Calculated properties

[RPBE] AlN (space group P63mc), ordered alloy with B on 1 of 8 Al sites, wurtzite structure, neutral Al7BN8 cell of symmetry P3m1, in tension along [0001], other stresses relaxed (remark: the structure may change to another form before the highest stress): true stress σ at a tensile strain of 10.3% = 17.4 GPa, true stress σ at a tensile strain of 11.6% = 17.5 GPa, true stress σ at a tensile strain of 14.1% = 22.7 GPa, true stress σ at a tensile strain of 16.6% = 26.5 GPa, true stress σ at a tensile strain of 19.1% = 28.4 GPa
[GGA-PBEsol] cubic Al₃Sc (space group Pm-3m, #221), L12 structure, tension along [111] at a constant pressure of 4 GPa, other stresses relaxed, stress and strain taken relative to the hydrostatic state: true stress σ at a tensile strain of 15% = 18.8 GPa
[RPBE] CaO (space group Fm-3m), in tension along [110], other stresses relaxed: true stress σ at a tensile strain of 1% = 1.63 GPa, true stress σ at a tensile strain of 2.5% = 3.92 GPa, true stress σ at a tensile strain of 5% = 7.31 GPa, true stress σ at a tensile strain of 7.5% = 10.2 GPa, true stress σ at a tensile strain of 10% = 12.6 GPa, true stress σ at a tensile strain of 12.5% = 14.5 GPa
[r2SCAN meta-GGA] TiN (space group Fm-3m, #225), ordered alloy with Ta on 1 of 8 Ti sites, neutral Ti7TaN8 cell of symmetry Fm-3m, in tension along [100], other stresses relaxed: true stress σ at a tensile strain of 15% = 33.5 GPa, true stress σ at a tensile strain of 17.5% = 32.3 GPa
[GGA-PBEsol] cubic ZrN (space group Fm-3m, #225), under uniaxial tension along [211], all other stress components relaxed: true stress σ at a tensile strain of 15% = 36.8 GPa, true stress σ at a tensile strain of 17.5% = 37.0 GPa, true stress σ at a tensile strain of 20% = 35.7 GPa
[RPBE] Ru (space group P6₃/mmc, #194), ordered alloy with Li on 1 of 16 Ru sites, charge-neutral Ru₁₅Li cell with P-6m2 symmetry, under [0001] uniaxial tensile stress, remaining stresses zero: true stress σ at a tensile strain of 1% = 4.26 GPa, true stress σ at a tensile strain of 2.5% = 10.1 GPa, true stress σ at a tensile strain of 5% = 18.3 GPa, true stress σ at a tensile strain of 7.5% = 23.9 GPa, true stress σ at a tensile strain of 10% = 26.6 GPa, true stress σ at a tensile strain of 12.5% = 27.7 GPa
[RPBE] cubic BaZrO₃ (space group Pm-3m, #221), cubic perovskite, uniaxial tensile stress along [100], all other stress components zero (remark: past the first instability in r2SCAN): true stress σ at a tensile strain of 5% = 8.96 GPa, true stress σ at a tensile strain of 7.5% = 11.8 GPa, true stress σ at a tensile strain of 10% = 13.9 GPa, true stress σ at a tensile strain of 12.5% = 15.3 GPa, true stress σ at a tensile strain of 15% = 16.2 GPa, true stress σ at a tensile strain of 17.5% = 16.7 GPa
[GGA-PBEsol] Mo (space group Im-3m), ordered alloy with In on 1 of 16 Mo sites, neutral Mo15In cell of symmetry Pm-3m, in tension along [100], other stresses relaxed: true stress σ at a tensile strain of 1% = 3.10 GPa, true stress σ at a tensile strain of 2.5% = 7.43 GPa, true stress σ at a tensile strain of 5% = 13.7 GPa, true stress σ at a tensile strain of 7.5% = 18.7 GPa, true stress σ at a tensile strain of 10% = 21.8 GPa, true stress σ at a tensile strain of 11.2% = 22.5 GPa
[r2SCAN meta-GGA] KTaO3 (space group Pm-3m), cubic perovskite structure, in tension along [111], other stresses relaxed (remark: run without spin, though a magnetic state lies lower at the highest stress; past the first instability in r2SCAN): true stress σ at a tensile strain of 15% = 36.7 GPa, true stress σ at a tensile strain of 17.5% = 42.0 GPa, true stress σ at a tensile strain of 20% = 46.9 GPa, true stress σ at a tensile strain of 22.5% = 51.6 GPa, true stress σ at a tensile strain of 25% = 55.9 GPa, true stress σ at a tensile strain of 27.5% = 59.8 GPa
[RPBE] W (space group Im-3m, #229), ordered alloy with Ga on 1 of 16 W sites, W₁₅Ga (Pm-3m), neutral cell, [100] uniaxial tension with lateral and shear stresses relaxed: true stress σ at a tensile strain of 15% = 21.8 GPa, true stress σ at a tensile strain of 17.5% = 20.3 GPa
[GGA-PBEsol] InN (space group P63mc), wurtzite structure, in tension along [10-10], other stresses relaxed: true stress σ at a tensile strain of 15% = 21.7 GPa, true stress σ at a tensile strain of 16.7% = 23.1 GPa, true stress σ at a tensile strain of 17.1% = 23.0 GPa, true stress σ at a tensile strain of 17.5% = 23.1 GPa, true stress σ at a tensile strain of 17.8% = 22.7 GPa
[r2SCAN meta-GGA] cubic GaSb (space group F-43m, #216), under uniaxial tension along [211], all other stress components relaxed: true stress σ at a tensile strain of 15% = 9.39 GPa, true stress σ at a tensile strain of 17.5% = 9.88 GPa, true stress σ at a tensile strain of 19.1% = 9.99 GPa, true stress σ at a tensile strain of 20% = 9.88 GPa, true stress σ at a tensile strain of 21.2% = 9.77 GPa, true stress σ at a tensile strain of 22.5% = 9.27 GPa
[r2SCAN meta-GGA] tetragonal TiAl₃ (space group I4/mmm, #139), D0₂₂, [100] uniaxial-stress tension (transverse and shear stresses zero): true stress σ at a tensile strain of 13.1% = 17.8 GPa, true stress σ at a tensile strain of 13.8% = 9.82 GPa, true stress σ at a tensile strain of 15% = 6.90 GPa
[GGA-PBEsol] cubic CdTe (space group F-43m, #216), uniaxial strain ⊥ (110), zero transverse strain: true stress σ at a tensile strain of 1.2% = 0.76 GPa, true stress σ at a tensile strain of 3% = 1.80 GPa, true stress σ at a tensile strain of 6% = 3.41 GPa, true stress σ at a tensile strain of 9% = 4.74 GPa, true stress σ at a tensile strain of 12% = 5.78 GPa, true stress σ at a tensile strain of 15% = 6.53 GPa
[RPBE] cubic RuSi (space group Pm-3m, #221), under uniaxial tension along [221], all other stress components relaxed (remark: past the first instability in r2SCAN): true stress σ at a tensile strain of 7.5% = 12.7 GPa, true stress σ at a tensile strain of 10% = 15.4 GPa, true stress σ at a tensile strain of 12.5% = 17.2 GPa, true stress σ at a tensile strain of 15% = 18.3 GPa, true stress σ at a tensile strain of 17.5% = 18.9 GPa, true stress σ at a tensile strain of 20% = 19.3 GPa
[optB88-vdW] rhombohedral Sb₂Te₃ (space group R-3m, #166), tetradymite structure, tensile strain along [2-1-10], remaining stress components zero (remark: past the first instability in r2SCAN+rVV10): true stress σ at a tensile strain of 22.5% = 6.08 GPa, true stress σ at a tensile strain of 25% = 5.97 GPa, true stress σ at a tensile strain of 27.5% = 5.08 GPa
[GGA-PBEsol] cubic BAs (space group F-43m, #216), uniaxial strain ⊥ (100), zero transverse strain: true stress σ at a tensile strain of 18% = 38.9 GPa, true stress σ at a tensile strain of 21% = 43.0 GPa, true stress σ at a tensile strain of 24% = 46.2 GPa, true stress σ at a tensile strain of 27% = 48.2 GPa, true stress σ at a tensile strain of 30% = 49.3 GPa, true stress σ at a tensile strain of 33% = 49.6 GPa
[r2SCAN meta-GGA] cubic NbN (space group Fm-3m, #225), uniaxial tension along [111] superimposed on a constant hydrostatic pressure of 8 GPa, other stress components relaxed, stress and strain relative to the hydrostatic state (remark: in r2SCAN the structure is unstable, or nearly so, even before it's strained): true stress σ at a tensile strain of 1% = 1.86 GPa, true stress σ at a tensile strain of 2.5% = 4.88 GPa, true stress σ at a tensile strain of 5% = 10.5 GPa, true stress σ at a tensile strain of 7.5% = 15.2 GPa, true stress σ at a tensile strain of 10% = 18.9 GPa, true stress σ at a tensile strain of 10.6% = 19.2 GPa
[RPBE] cubic HfN (space group Fm-3m, #225), under uniaxial tension along [111], all other stress components relaxed: true stress σ at a tensile strain of 15% = 41.8 GPa, true stress σ at a tensile strain of 17.5% = 48.3 GPa
[RPBE] Ge (space group Fd-3m, #227), ordered alloy with O on 1 of 16 Ge sites, neutral Imm2-Ge₁₅O under uniaxial tensile stress along [111] (remark: the cell distorts with no load, and only one orientation of that was followed): true stress σ at a tensile strain of 1% = 0.86 GPa, true stress σ at a tensile strain of 2.5% = 2.06 GPa, true stress σ at a tensile strain of 5% = 3.96 GPa, true stress σ at a tensile strain of 7.5% = 5.41 GPa, true stress σ at a tensile strain of 10% = 6.55 GPa, true stress σ at a tensile strain of 12.5% = 7.46 GPa
[GGA-PBEsol] hexagonal IrAl₃ (space group P6₃/mmc, #194), Na₃As-type, uniaxial tension along [2-1-10], other stress components relaxed (remark: past the first instability in r2SCAN): true stress σ at a tensile strain of 5% = 6.59 GPa, true stress σ at a tensile strain of 7.5% = 10.6 GPa, true stress σ at a tensile strain of 10% = 14.1 GPa, true stress σ at a tensile strain of 12.5% = 17.1 GPa, true stress σ at a tensile strain of 15% = 19.2 GPa, true stress σ at a tensile strain of 17.5% = 20.3 GPa